When CeCdAsN [No. 129] is calculated with r2SCAN shifted to the HSE06 gap, the refractive index for 589 nm light polarised normal to the c axis is 4.30 and the n (E ∥ c, λ = 589 nm) is 5.23.

We ran r2SCAN+rVV10 shifted to the HSE06 gap on K2CrNp2S6 [No. 12] and found that its n_a(589 nm) is 1.65, its index of refraction at 589 nm for light polarized perpendicular to the ab-plane is 2.23 and its refractive index at 589 nm for light polarized along b is 2.56.

We ran r2SCAN shifted to the HSE06 gap on AgH3F4 [No. 167] and found that its refractive index for 589 nm light polarised normal to the c axis is 1.48 and its n (E ∥ c, λ = 589 nm) is 1.45.

When Fr4CmO4 [No. 12] is calculated with r2SCAN+rVV10 shifted to the HSE06 gap, the refractive index at 589 nm in a direction 30° from the a axis is 1.95, the real part of the refractive index at 589 nm with the electric field 25° off the b axis is 2.05 and the refractive index at 51° from [001] at a wavelength of 589 nm is 2.38.

When C15H18Cl2S2 [No. 15] is calculated with r2SCAN+rVV10 shifted to the HSE06 gap, the refractive index at 589 nm for light polarized along b is 1.77, the refractive index at 589 nm in a direction 13° from the a axis is 1.78 and the refractive index at 38° from [001] at a wavelength of 589 nm is 1.96.

When BiOF (bismuth oxide fluoride) [No. 166] is calculated with r2SCAN shifted to the HSE06 gap + spin-orbit coupling, the refractive index for 589 nm light polarised normal to the c axis is 2.25 and the n (E ∥ c, λ = 589 nm) is 2.18. Experiment gives BiOF (zavaritskite, P4/nmm) a refractive index of 2.213 (at 589 nm, in the basal plane) and a refractive index of 2.213 (at 589 nm).

When CrPO4·H2O [No. 15] is calculated with r2SCAN+U shifted to the HSE06 gap, the refractive index at 55° from [001] at a wavelength of 589 nm is 1.71, the refractive index at 589 nm for light polarized along b is 1.78 and the refractive index at 589 nm in a direction 29° from the a axis is 1.84.

We ran r2SCAN+rVV10 shifted to the HSE06 gap on Na2PaSnTe4 [P2/m] and found that its refractive index at 589 nm for light polarized along b is 2.38, its n(589 nm) for E ⊥ bc is 2.81 and its n (E ∥ c, λ = 589 nm) is 3.43.

When Hg3SnTe2Cl6 [C2/m] is calculated with r2SCAN+rVV10 shifted to the HSE06 gap, the index of refraction at 589 nm for light polarized perpendicular to the ab-plane is 2.27, the refractive index at 589 nm for light polarized along b is 2.52 and the n_a(589 nm) is 2.83.

We ran r2SCAN shifted to the HSE06 gap on BaPdO2 [No. 63] and found that its n_a(589 nm) is 1.97, its refractive index at 589 nm for light polarized along b is 2.20 and its n (E ∥ c, λ = 589 nm) is 2.20.

We ran r2SCAN+U+rVV10 shifted to the HSE06 gap on MnInSnCl5 [No. 15] and found that its n (λ = 589 nm, E nearly ⊥ ab) is 2.02, its refractive index at 589 nm in a direction 5° from the a axis is 2.05 and its refractive index at 589 nm for light polarized along b is 2.07.

When Ba2ErCl7 [No. 14] is calculated with r2SCAN+rVV10 shifted to the HSE06 gap, the refractive index at 589 nm in a direction 20° from the a axis is 1.81, the refractive index at 589 nm for light polarized along b is 1.83 and the refractive index at 21° from [001] at a wavelength of 589 nm is 1.83.

When TlRa2Cu2CmO7 [No. 25] is calculated with r2SCAN shifted to the HSE06 gap, the n_a(589 nm) is 2.73, the refractive index at 589 nm for light polarized along b is 2.24 and the n (E ∥ c, λ = 589 nm) is 2.73.

When CaSn2O3 [No. 62] is calculated with r2SCAN+rVV10 shifted to the HSE06 gap, the n_a(589 nm) is 2.70, the refractive index at 589 nm for light polarized along b is 2.49 and the n (E ∥ c, λ = 589 nm) is 2.53.

When C12H14FeN2O2S2 [No. 2] is calculated with r2SCAN+rVV10 shifted to the HSE06 gap, the refractive index at 43° from [001] at a wavelength of 589 nm is 1.86, the real part of the refractive index at 589 nm with the electric field 55° off the b axis is 1.94 and the refractive index at 589 nm in a direction 35° from the a axis is 1.96.

We ran r2SCAN+rVV10 shifted to the HSE06 gap on K3NpCl6 [P21/c] and found that its refractive index at 28° from [001] at a wavelength of 589 nm is 1.61, its refractive index at 589 nm in a direction 61° from the a axis is 1.62 and its refractive index at 589 nm for light polarized along b is 1.63.

We ran r2SCAN shifted to the HSE06 gap on La4CrOSe6 [No. 31] and found that its n_a(589 nm) is 2.72, its refractive index at 589 nm for light polarized along b is 2.67 and its n (E ∥ c, λ = 589 nm) is 2.77.

When BiNiSc2O6 [No. 146] is calculated with r2SCAN+U shifted to the HSE06 gap, the refractive index for 589 nm light polarised normal to the c axis is 2.87 and the n (E ∥ c, λ = 589 nm) is 2.28.

When Cd2V2O7 (cadmium pyrovanadate) [No. 2] is calculated with r2SCAN shifted to the HSE06 gap, the refractive index at 16° from [001] at a wavelength of 589 nm is 2.13, the 589 nm index of refraction with vibration direction approximately normal to (100) is 2.23 and the real part of the refractive index at 589 nm with the electric field 9° off the b axis is 2.25.

When Cs3MgMn2Cl9 [R3m] is calculated with r2SCAN+U+rVV10 shifted to the HSE06 gap, the refractive index for 589 nm light polarised normal to the c axis is 1.75 and the n (E ∥ c, λ = 589 nm) is 1.76.

We ran r2SCAN shifted to the HSE06 gap on Na2Mg3(SO4)3(OH)2·4H2O [No. 36] and found that its n_a(589 nm) is 1.51, its refractive index at 589 nm for light polarized along b is 1.52 and its n (E ∥ c, λ = 589 nm) is 1.52.

When C6H8N2O4 [No. 14] is calculated with r2SCAN+rVV10 shifted to the HSE06 gap, the refractive index at 589 nm in a direction 18° from the a axis is 1.48, the refractive index at 589 nm for light polarized along b is 1.70 and the refractive index at 10° from [001] at a wavelength of 589 nm is 1.79.

We ran r2SCAN+rVV10 shifted to the HSE06 gap on Tl6SCl4 [No. 128] and found that its refractive index for 589 nm light polarised normal to the c axis is 2.68 and its n (E ∥ c, λ = 589 nm) is 3.00.

We ran r2SCAN+rVV10 shifted to the HSE06 gap on Cs3Sm2TmSe6 [No. 12] and found that its index of refraction at 589 nm for light polarized perpendicular to the ab-plane is 2.36, its refractive index at 589 nm for light polarized along b is 2.47 and its n_a(589 nm) is 2.47.

We ran r2SCAN+rVV10 shifted to the HSE06 gap on RbUI2Br8 [No. 2] and found that its refractive index at 589 nm in a direction 19° from the a axis is 2.00, its refractive index at 47° from [001] at a wavelength of 589 nm is 2.06 and its real part of the refractive index at 589 nm with the electric field 34° off the b axis is 2.80.

We ran r2SCAN+rVV10 shifted to the HSE06 gap on ZnMnTe2 [No. 115] and found that its refractive index for 589 nm light polarised normal to the c axis is 2.89 and its n (E ∥ c, λ = 589 nm) is 2.93.

We ran r2SCAN shifted to the HSE06 gap on RbInH2 [No. 62] and found that its n_a(589 nm) is 2.12, its refractive index at 589 nm for light polarized along b is 6.49 and its n (E ∥ c, λ = 589 nm) is 2.12.

We ran r2SCAN shifted to the HSE06 gap on Y(SeO4)Cl [C2/m] and found that its refractive index at 589 nm for light polarized along b is 1.74, its refractive index at 3° from [001] at a wavelength of 589 nm is 1.84 and its 589 nm index of refraction with vibration direction approximately normal to (100) is 1.87.

We ran r2SCAN+rVV10 shifted to the HSE06 gap on BaSeS [Cmcm] and found that its n_a(589 nm) is 2.22, its refractive index at 589 nm for light polarized along b is 2.87 and its n (E ∥ c, λ = 589 nm) is 2.61.

We ran r2SCAN+U+rVV10 shifted to the HSE06 gap on TlSrFeCl5 [No. 15] and found that its refractive index at 6° from [001] at a wavelength of 589 nm is 1.75, its 589 nm index of refraction with vibration direction approximately normal to (100) is 1.78 and its refractive index at 589 nm for light polarized along b is 1.80.

When K2PuF7 [No. 15] is calculated with r2SCAN shifted to the HSE06 gap, the refractive index at 12° from [001] at a wavelength of 589 nm is 1.64, the refractive index at 589 nm for light polarized along b is 1.70 and the refractive index at 589 nm in a direction 48° from the a axis is 1.74.

We ran r2SCAN+rVV10 shifted to the HSE06 gap on NaAgPuBr6 [No. 163] and found that its refractive index for 589 nm light polarised normal to the c axis is 2.58 and its n (E ∥ c, λ = 589 nm) is 2.27.